compound; system; method; remark; result
H interstitial defect in the vicinity of the orthorhombic Hf₀.₅Zr₀.₅O₂(100)/a-Al₂O₃ interface; 1.4 Å into the orthorhombic Hf0.5Zr0.5O2 from interface 1, bonded to 1 O + 1 Zr at charge +1, bonded to 2 Hf + 1 Zr at charge -2, Fermi level at the VBM of orthorhombic Hf0.5Zr0.5O2, against H2 molecules; r2SCAN; "one site in one model; the H stays a proton, with its electrons on the stack's own atoms; not checked against measurements"; formation energy (charge 0) 2.37 eV
Pt(MeCp)Me3 adsorbed on GaN(0001), with OH on three in four of the top Ga atoms and H2O on the rest; molecular adsorption, coverage 0.95 nm⁻²; HSE06-D3//r2SCAN+rVV10; "not checked against measurements; the slab has an unscreened polarization field; the surface is metastable, as it has a lower form"; adsorption energy (negative if bound) -0.69 eV
an N dangling bond (backed by three Al) near the interface of Al2O3 on Al0.25Ga0.75N(0001); 1.1 Å into the Al0.25Ga0.75N from interface 2, the N face, (000-1), of Al0.25Ga0.75N against Al2O3, total charge 0, reaction: N-H + H′2 → N-H′ + HH′; HISS; "one path at one site in one model; not checked against measurements"; "energy of the initial state relative to the neutral passivated site alone and H2 in the gas 0.90 eV; energy of the transition state relative to the neutral passivated site alone and H2 in the gas 3.14 eV; energy of the final state relative to the neutral passivated site alone and H2 in the gas 0.90 eV"
reactant complex of the gas-phase protolysis Mo((CH3)3CN)2(N(CH3)2)2 + CH3CH(CH3)OH → Mo(CH3CH(CH3)O)((CH3)3CN)2(N(CH3)2) + HN(CH3)2; S = 0; ωB97X-D3(BJ); -; "Mo-N distance (bond that the reaction breaks) 1.98 Å; Mo-N Mayer bond order (bond that the reaction breaks) 0.71; H-O distance (bond that the reaction breaks) 0.98 Å; H-O Mayer bond order (bond that the reaction breaks) 0.92; Mo-O distance (bond that the reaction forms) 3.77 Å; Mo-O Mayer bond order (bond that the reaction forms) 0.05"